Computed values

Within HSE12s, monoclinic silver metaborate [#12] is found to have an electron band mass of 0.69 m_0.
Within TM, monoclinic Cs3TlIn2O6 [#12] is found to have an electron band mass of 0.31 m_0.
monoclinic TaBiO5 [#15] was studied in vdW-DF, where its electron band mass equals 1.57 m_0.
Within EV93, RbNaCdSe2 [I-4m2] is found to have an electron band mass of 0.24 m_0.
CsHSe [P21/m] was studied in r2SCAN meta-GGA, where its electron band mass equals 0.38 m_0.
Within DFT (PBEsol), Rb2K2Na4Se3S [I4mm] is found to have an electron band mass of 0.25 m_0.
rhombohedral B5P2AsSb2 [#160] was studied in r2SCAN meta-GGA, where its electron band mass equals 0.34 m_0.
Within MGGAC, AuInAt4 [I-4] is found to have an electron band mass of 0.28 m_0.
CsScSSe [R3m] was studied in r2SCAN meta-GGA, where its electron band mass equals 0.64 m_0.
Within HSE06+D3(BJ), triclinic PtSe2Cl6 [#2] is found to have an electron band mass of 0.66 m_0.
tetragonal BaSr2Hf3O9 [#123] was studied in r2SCAN meta-GGA, where its electron band mass equals 0.49 m_0.
Within DFT (PBEsol), tetragonal BVO4 [#141] is found to have an electron band mass of 3.53 m_0.
Within TASK, tetragonal YInV2O8 [#82] (remark: doubtful) is found to have an electron band mass of 1.87 m_0.
Within EV93, BaCa2SrNb2O9 [P-3m1] is found to have an electron band mass of 0.98 m_0.
tetragonal CsNaHgTe2 [#119] was studied in mBJ, where its electron band mass equals 0.21 m_0.
Na2InGaSe4 [I-4] was studied in DFT (PBEsol), where its electron band mass equals 0.20 m_0.